DFT results

Mg2HfAu2Ga2 (space group R-3m) by MS2 -> density of states N(E) averaged over approximately EF ± 0.2 eV 0.381 states/eV per atom
Ca2ScAg4Ge3 (space group P-4m2) by PBEsol -> softest optical mode frequency at q = 0 (negative if unstable) 51.48 cm-1
AgCu2Bi4 (space group R-3m), at 6 GPa by r2SCAN+SOC -> calculated bandgap 0.00 eV
HfCr2C2 (space group R-3m) by PBEsol -> formation energy from the elements -0.29 eV atom⁻¹